[r2SCAN+rVV10] Al2GeTe2 [P-3m1]: mean atomic volume = 29.4 Å³/atom
[r2SCAN+rVV10] Ba3Pd(PF6)8 [Amm2], (001) surface: surface formation energy = 0.12 J m⁻²
[r2SCAN+rVV10] KCuHfS3 [Cmcm]: effective static dielectric constant seen by a point charge = 21.3
[r2SCAN] Ta3Nb4N8 [P-6m2]: largest {hkl} Wulff area fraction = 54 %, Wulff shape flatness = 2.36, elongation of the equilibrium morphology = 1